Computed values

Q: What does LAK give for IrRu (P-6m2)?
A: The bulk resistivity × MFP, basal plane is 5.235 10⁻¹⁶ Ω m² and the ρ × λ parallel to the c axis is 4.817 10⁻¹⁶ Ω m².

Q: What does DFT (r2SCAN) give for AuZn2Al (I-4m2)?
A: The bulk resistivity × MFP, basal plane is 7.606 10⁻¹⁶ Ω m² and the ρ × λ parallel to the c axis is 6.887 10⁻¹⁶ Ω m².

Q: What does DFT (PBEsol) give for GaP (I4mm)?
A: The bulk resistivity × MFP, basal plane is 8.450 10⁻¹⁶ Ω m² and the ρ × λ parallel to the c axis is 23.06 10⁻¹⁶ Ω m².

Q: What does DFT (r2SCAN) give for face-centered cubic Ir (-1.6% biaxial strain in the (111) plane)?
A: The bulk resistivity × MFP, basal plane is 3.728 10⁻¹⁶ Ω m², the ρ × λ parallel to the c axis is 3.550 10⁻¹⁶ Ω m², the strain energy is 19.59 meV/atom and the average in-plane normal stress (+ tensile, − compressive) is -14.44 GPa.

Task: estimate the DFT (r2SCAN) result for GeSc2Se (R-3m) (on the lattice of Sc2GeS).
Answer: bulk resistivity × MFP, basal plane 35.29 10⁻¹⁶ Ω m² and ρ × λ parallel to the c axis 44.46 10⁻¹⁶ Ω m²

Task: estimate the DFT (r2SCAN) result for AlMg2Sn (I4/mmm).
Answer: bulk resistivity × MFP, basal plane 8.038 10⁻¹⁶ Ω m² and ρ × λ parallel to the c axis 9.854 10⁻¹⁶ Ω m²

Q: What does DFT (r2SCAN) give for As2BaIr (R-3m)?
A: The bulk resistivity × MFP, basal plane is 15.15 10⁻¹⁶ Ω m² and the ρ × λ parallel to the c axis is 31.82 10⁻¹⁶ Ω m².

Task: estimate the DFT (PBEsol) result for AsMo3P2 (P-6m2).
Answer: bulk resistivity × MFP, basal plane 12.02 10⁻¹⁶ Ω m², ρ × λ parallel to the c axis 9.475 10⁻¹⁶ Ω m², VRH Poisson's ratio 0.253, polycrystalline longitudinal elastic wave velocity vl 7.087 km s⁻¹, polycrystalline transverse sound velocity 4.074 km s⁻¹ and elastic-constant Debye temperature TD 550.4 K

Task: estimate the DFT (r2SCAN) result for CuInLa (P63/mmc) (remark: doubtful: it relaxed to a cell whose proportions differ from the given one's by over 8%).
Answer: bulk resistivity × MFP, basal plane 20.10 10⁻¹⁶ Ω m², ρ × λ parallel to the c axis 8.391 10⁻¹⁶ Ω m², VRH Poisson's ratio 0.328, polycrystalline longitudinal elastic wave velocity vl 3.552 km s⁻¹, polycrystalline transverse sound velocity 1.797 km s⁻¹ and elastic-constant Debye temperature TD 205.8 K

Q: What does BLYP give for In (I4/mmm) (+2% uniaxial strain along [001])?
A: The bulk resistivity × MFP, basal plane is 8.843 10⁻¹⁶ Ω m² and the ρ × λ parallel to the c axis is 9.257 10⁻¹⁶ Ω m².

Task: estimate the DFT (PBEsol) result for LaSb2Zn2Zr (P-3m1).
Answer: bulk resistivity × MFP, basal plane 16.23 10⁻¹⁶ Ω m², ρ × λ parallel to the c axis 16.70 10⁻¹⁶ Ω m², VRH Poisson's ratio 0.361, polycrystalline longitudinal elastic wave velocity vl 3.725 km s⁻¹, polycrystalline transverse sound velocity 1.736 km s⁻¹ and elastic-constant Debye temperature TD 206.4 K

Q: What does DFT (PBEsol) give for hcp Cd (at 6 GPa) (remark: doubtful: the k-mesh, or the interpolation on it, may be too coarse)?
A: The bulk resistivity × MFP, basal plane is 12.12 10⁻¹⁶ Ω m² and the ρ × λ parallel to the c axis is 7.520 10⁻¹⁶ Ω m².

Task: estimate the DFT (PBEsol) result for CoMo4P (I422).
Answer: bulk resistivity × MFP, basal plane 15.66 10⁻¹⁶ Ω m², ρ × λ parallel to the c axis 15.30 10⁻¹⁶ Ω m², VRH Poisson's ratio 0.327, polycrystalline longitudinal elastic wave velocity vl 6.745 km s⁻¹, polycrystalline transverse sound velocity 3.422 km s⁻¹ and elastic-constant Debye temperature TD 478.2 K

Task: estimate the DFT (r2SCAN) result for CuPdPtSn (I-4m2).
Answer: bulk resistivity × MFP, basal plane 14.34 10⁻¹⁶ Ω m² and ρ × λ parallel to the c axis 7.276 10⁻¹⁶ Ω m²

Q: What does DFT (PBEsol) give for YRu2AsSi (I4mm)?
A: The bulk resistivity × MFP, basal plane is 19.90 10⁻¹⁶ Ω m², the ρ × λ parallel to the c axis is 9.657 10⁻¹⁶ Ω m², the VRH Poisson's ratio is 0.270, the polycrystalline longitudinal elastic wave velocity vl is 5.991 km s⁻¹, the polycrystalline transverse sound velocity is 3.362 km s⁻¹ and the elastic-constant Debye temperature TD is 436.7 K.

Q: What does BEEF-vdW give for PdAg (P-6m2)?
A: The bulk resistivity × MFP, basal plane is 8.751 10⁻¹⁶ Ω m² and the ρ × λ parallel to the c axis is 13.73 10⁻¹⁶ Ω m².

Q: What does DFT (r2SCAN) give for bcc Nb (+1.5% uniaxial strain along [001], other dimensions held)?
A: The bulk resistivity × MFP, basal plane is 3.999 10⁻¹⁶ Ω m², the ρ × λ parallel to the c axis is 4.051 10⁻¹⁶ Ω m², the strain energy is 3.408 meV/atom and the uniaxial tensile stress (negative in compression) is 3.604 GPa.

Q: What does r²SCAN+D3(BJ)-ATM give for VRuSi (I4mm)?
A: The bulk resistivity × MFP, basal plane is 13.42 10⁻¹⁶ Ω m² and the ρ × λ parallel to the c axis is 7.987 10⁻¹⁶ Ω m².

Q: What does LDA (VWN) give for BaSnTe (P-6m2)?
A: The bulk resistivity × MFP, basal plane is 21.68 10⁻¹⁶ Ω m² and the ρ × λ parallel to the c axis is 17.61 10⁻¹⁶ Ω m².

Q: What does DFT (r2SCAN) give for NbTaV (P3m1) (on the lattice of TiTaNb)?
A: The bulk resistivity × MFP, basal plane is 6.787 10⁻¹⁶ Ω m² and the ρ × λ parallel to the c axis is 5.793 10⁻¹⁶ Ω m².

Task: estimate the DFT (PBEsol) result for AlPt3Zr2 (R-3m).
Answer: bulk resistivity × MFP, basal plane 12.79 10⁻¹⁶ Ω m², ρ × λ parallel to the c axis 12.58 10⁻¹⁶ Ω m², VRH Poisson's ratio 0.324, polycrystalline longitudinal elastic wave velocity vl 4.896 km s⁻¹, polycrystalline transverse sound velocity 2.500 km s⁻¹ and elastic-constant Debye temperature TD 325.8 K

Task: estimate the DFT (r2SCAN) result for RhTa2V (P4/mmm).
Answer: bulk resistivity × MFP, basal plane 8.079 10⁻¹⁶ Ω m² and ρ × λ parallel to the c axis 14.57 10⁻¹⁶ Ω m²

Q: What does DFT (PBEsol) give for AlBa2Si (R3m) (on the lattice of Ba2GaAl)?
A: The bulk resistivity × MFP, basal plane is 14.14 10⁻¹⁶ Ω m² and the ρ × λ parallel to the c axis is 40.06 10⁻¹⁶ Ω m².

Task: estimate the DFT (PBEsol) result for AlYZn2 (R-3m) (on the lattice of YPd2Al).
Answer: bulk resistivity × MFP, basal plane 16.22 10⁻¹⁶ Ω m² and ρ × λ parallel to the c axis 10.55 10⁻¹⁶ Ω m²

Task: estimate the DFT (r2SCAN) result for As2BaRh (R-3m).
Answer: bulk resistivity × MFP, basal plane 15.59 10⁻¹⁶ Ω m² and ρ × λ parallel to the c axis 35.76 10⁻¹⁶ Ω m²

Q: What does DFT (PBEsol) give for LaSiZn3 (I4mm)?
A: The bulk resistivity × MFP, basal plane is 18.68 10⁻¹⁶ Ω m², the ρ × λ parallel to the c axis is 32.70 10⁻¹⁶ Ω m², the VRH Poisson's ratio is 0.235, the polycrystalline longitudinal elastic wave velocity vl is 4.993 km s⁻¹, the polycrystalline transverse sound velocity is 2.939 km s⁻¹ and the elastic-constant Debye temperature TD is 368.7 K.

Q: What does DFT (PBEsol) give for AuSiSr (I-4m2)?
A: The bulk resistivity × MFP, basal plane is 21.84 10⁻¹⁶ Ω m², the ρ × λ parallel to the c axis is 24.06 10⁻¹⁶ Ω m², the VRH Poisson's ratio is 0.313, the polycrystalline longitudinal elastic wave velocity vl is 3.823 km s⁻¹, the polycrystalline transverse sound velocity is 1.994 km s⁻¹ and the elastic-constant Debye temperature TD is 231.4 K.

Task: estimate the DFT (PBEsol) result for AuBaGeSi2 (I4mm).
Answer: bulk resistivity × MFP, basal plane 13.94 10⁻¹⁶ Ω m², ρ × λ parallel to the c axis 69.22 10⁻¹⁶ Ω m², VRH Poisson's ratio 0.262, polycrystalline longitudinal elastic wave velocity vl 4.327 km s⁻¹, polycrystalline transverse sound velocity 2.457 km s⁻¹ and elastic-constant Debye temperature TD 295.8 K

Task: estimate the DFT (r2SCAN) result for TaRh (P4/nmm).
Answer: bulk resistivity × MFP, basal plane 6.784 10⁻¹⁶ Ω m² and ρ × λ parallel to the c axis 15.91 10⁻¹⁶ Ω m²

Q: What does DFT (PBEsol) give for AlCTa2 (R-3m)?
A: The bulk resistivity × MFP, basal plane is 8.801 10⁻¹⁶ Ω m² and the ρ × λ parallel to the c axis is 9.737 10⁻¹⁶ Ω m².

Q: What does DFT (r2SCAN) give for TiMoP2 (P-3m1)?
A: The bulk resistivity × MFP, basal plane is 15.40 10⁻¹⁶ Ω m² and the ρ × λ parallel to the c axis is 21.46 10⁻¹⁶ Ω m².

Task: estimate the DFT (r2SCAN) result for CGaHf2 (R-3m) (on the lattice of Ti2GaC).
Answer: bulk resistivity × MFP, basal plane 11.47 10⁻¹⁶ Ω m² and ρ × λ parallel to the c axis 20.40 10⁻¹⁶ Ω m²